DFT results

| crystal | system | functional | remark | shortest bond length Ti-N [Å] | longest bond length Ti-N [Å] | shortest bond length Ti-C [Å] | longest bond length Ti-C [Å] | bond length Ti-N (to the surface) [Å] | height above the adsorbate-free surface's top heavy atom [Å] |
|---|---|---|---|---|---|---|---|---|---|
| NH-terminated TiN(111) (1 ML of NH on the sites of the next N layer) | Ti atom (in C7H13N2Ti; bonded to 2 N and 5 C, and to N of the surface) of the adsorbed product of the step N-Ti(C5H5)(NMe2)2* + NH3 → N-Ti(C5H5)(NH2)(NMe2)* + HNMe2 (earlier: TiCp(NMe2)3 binds at N-H and loses NMe2 as HNMe2), coverage 1.08 per nm² | r²SCAN+rVV10 | an idealized termination; the product may have lower forms | 1.93 | 2.00 | 2.39 | 2.51 | 1.94 | 2.1 |